BH3 adsorbed on the (110) face of molybdenum with an existing adlayer of 2.3 acac/nm², 1.75 nm² cell, acac: acetylacetonate / r2SCAN+rVV10//rev-vdW-DF2 (remark: the same calculation in rev-vdW-DF2 missed its lab check on clean surfaces; the layer has a lower arrangement that the search missed) / surface binding energy of the adsorbate, E_b (negative if bound) -3.22 eV
NH3 adsorbed on Ru(0001) already carrying 5.9 C2H5 adsorbates per square nanometre, in-plane cell area 1.02 nm² / r2SCAN+rVV10//rev-vdW-DF2 (remark: the same calculation in rev-vdW-DF2 missed its lab check on clean surfaces) / surface binding energy of the adsorbate, E_b (negative if bound) -0.62 eV / adsorption energy penalty vs. the clean surface (positive = weaker binding) 0.68 eV